Simulation summary

PBE predicts that α-Ga2O3 (R-3c) has a C44 of 70.95 GPa, a Hill-averaged Poisson ratio of 0.310, an isotropic aggregate V_P of 7.137 km s⁻¹, a transverse elastic wave velocity in the polycrystal of 3.744 km s⁻¹ and an elastic Debye temperature θ_D of 577.5 K. As measured, Ga2O3 (C2/m) has a Debye temperature of 738 K. As measured, Ga2O3 (β, C2/m) has a Poisson's ratio of 0.295 (298 K, Voigt average of measured single-crystal stiffnesses).
MACE-MPA-0 (machine-learned potential) gives InAlO3 (R32) a C44 of 79.93 GPa, a highest Γ-point phonon frequency of the simulation cell of 654.4 cm^-1, a Hill-averaged Poisson ratio of 0.299, an isotropic aggregate V_P of 7.198 km s⁻¹, a transverse elastic wave velocity in the polycrystal of 3.855 km s⁻¹ and an elastic Debye temperature θ_D of 579.1 K.
PET-OMat-S+D3(BJ) (machine-learned potential) predicts that Rb2ClI (P4/mmm) has a C44 of 4.04 GPa, a Hill-averaged Poisson ratio of 0.292, an isotropic aggregate V_P of 2.605 km s⁻¹, a transverse elastic wave velocity in the polycrystal of 1.411 km s⁻¹ and an elastic Debye temperature θ_D of 141.8 K.
PET-MAD-S 1.6 (machine-learned potential) gives TiTaNbC3 (I4mm) a C44 of 131.9 GPa, a Hill-averaged Poisson ratio of 0.215, an isotropic aggregate V_P of 7.214 km s⁻¹, a transverse elastic wave velocity in the polycrystal of 4.349 km s⁻¹ and an elastic Debye temperature θ_D of 646.1 K.